Formula & Symmetry & Case & Functional & Remark & Result \\
\hline
SiOCH model surface of methylated a-SiO$_2$ (2.8 Si-CH$_3$/nm², 1.4 OH/nm²) & - & diethyl sulfide adsorbed, supercell area of 1.45 nm² & rev-vdW-DF2//r2SCAN+rVV10 & not checked against measurements; one patch of a glass that a learned potential made; the slab may have a lower form & molecular adsorption energy (negative if bound) -0.71 eV \\
osmium monosilicide (OsSi) & Pm$\bar{3}$m & 0.2 at% Os above stoichiometry & RPBE + transition-state theory with r2SCAN vibrations & the same calculation in r2SCAN missed its lab check on diffusion in compounds; a lower path may exist & Arrhenius activation energy at 300 °C of the net-transport (not tracer) diffusivity of Si 1.88 eV; log10 of the net-transport (not tracer) diffusivity of Si in cm²/s at 100 °C -28.9; log10 of the net-transport (not tracer) diffusivity of Si in cm²/s at 300 °C -20.1; log10 of the net-transport (not tracer) diffusivity of Si in cm²/s at 400 °C -17.6 \\
bare (110)-oriented tungsten surface & - & C atom (in C5O5W; bonded to O and W, and to 3 W of the surface; one of 2 alike) of the adsorbed product of the step W(CO)6 → W(CO)5* + CO*, adsorption density 0.88 nm⁻² & RPBE ΔSCF on r2SCAN+rVV10 geometries & its lab check passed, but had no case like this; the product may have lower forms & core-level C 1s binding energy (from the Fermi level, calibrated to one measured line) 284.39 eV \\
monoclinic HfO$_2$($\bar{1}$11) hydroxylated to 2.3 OH/nm² at terminal sites and 2.3 OH/nm² at bridging sites & - & reaction MoO2Cl2 → MoO2Cl* + Cl*, supercell area of 1.31 nm² & ωB97M-V//r2SCAN+rVV10 & not checked against measurements; other bonds change too & reaction energy (from the separated reactants to the adsorbed products) -2.29 eV \\
AlH$_2$(acac)* on Rh(111) & - & acac: acetylacetonate & rev-vdW-DF2 & some starts fell apart, so it may be short-lived & shortest bond from adsorbate Al to surface Rh 2.37 Å; shortest bond from adsorbate O to surface Rh 2.08 Å; shortest bond from adsorbate C to surface Rh 2.17 Å; shortest bond from adsorbate H to surface Rh 1.65 Å; longest C-C bond length within the adsorbate 1.52 Å; longest C-O bond length within the adsorbate 1.42 Å \\
polar orthorhombic (Pca21) Hf0.5Zr0.5O2 with Y on 3.12% of the cation sites, Sc on 3.12% of the cation sites and compensating vacancies on 1.56% of the O sites & - & stress-free, one quasi-random Hf15Zr15YScO63 cell, uniform polarization reversal with the polar and spacer layers swapping roles & r2SCAN+rVV10 & not checked against measurements & energy of the reversed state relative to the start, with the dopants left in place 17.5 meV per formula unit; spontaneous polarization (half the charge switched along c) 50.0 μC/cm² \\
gaseous acetone & - & O atom (bonded to C), free gas-phase molecule & RPBE ΔSCF on r2SCAN+rVV10 geometries & - & core-level O 1s binding energy (from the vacuum level, calibrated to one measured line) 537.75 eV; core-level O 1s binding-energy shift (relative to O bonded to 2 H in gaseous H2O) -2.15 eV \\
gaseous GaMePh & - & name: methyl(phenyl)gallium & binary-encounter-Bethe (BEB) theory on Hartree-Fock orbitals with an ωB97M-V threshold & not checked against measurements & peak total electron-impact ionization cross section 18.7 Å²; electron energy at the peak of the ionization cross section 72 eV \\
gas-phase dissociative ionization e⁻ + As(OEt)3 → As(OEt)2⁺ + OEt + 2 e⁻ & - & - & PBE0-D3(BJ)//ωB97X-D3(BJ) & not checked against measurements; a structure keeps a stray imaginary mode & thermochemical threshold energy at 0 K 9.88 eV \\
adsorbed C$_2$H$_2$ on Si-terminated NbSi$_2$(10$\bar{1}$2) & - & - & r2SCAN+rVV10//rev-vdW-DF2 & the same calculation in rev-vdW-DF2 missed its lab check on binding energies & harmonic free energy of adsorption at 10 Pa (200 °C) -1.67 eV; harmonic free energy of adsorption at 10 Pa (300 °C) -1.41 eV; harmonic free energy of adsorption at 10 Pa (400 °C) -1.15 eV \\
a free-standing (11-20) film of 6 cation layers cut from α (corundum, R-3c) Al2O3 & - & indexed on a 4.8 × 4.8 × 13.0 Å cell, at -2% biaxial strain, bare & r2SCAN+rVV10 & this method missed its lab check & change from the bulk in the spacing between cation layers 1 and 2 (counted from the surface, mean of both faces) 6.5 %; change from the bulk in the spacing between cation layers 2 and 3 (counted from the surface, mean of both faces) 0.6 %; change from the bulk in the spacing between cation layers 3 and 4 (counted from the surface, mean of both faces) -0.1 % \\
reaction AlH$_3$F* + TaF$_4$* → TaHF$_4$* + AlH$_2$F* on the Al-terminated Al$_3$Ta(110) surface & - & - & harmonic transition-state theory on optB88-vdW//rev-vdW-DF2 & the same calculation in rev-vdW-DF2 missed its lab check on barriers; the saddle is mainly another motion than the bond's breaking & log10 of the forward rate constant in s⁻¹ (200 °C, per site at unit coverages) 9.8; log10 of the forward rate constant in s⁻¹ (300 °C, per site at unit coverages) 10.4; log10 of the forward rate constant in s⁻¹ (400 °C, per site at unit coverages) 10.8; log10 of the backward rate constant in s⁻¹ (300 °C, per site at unit coverages) 8.7 \\